Simulation summary

CaGa$_2$ (space group P6$_3$/mmc, #194), (10$\bar{1}$0)-oriented surface, t$_{film}$ = 3.8 Å; LDA; work function Φ: 3.2 eV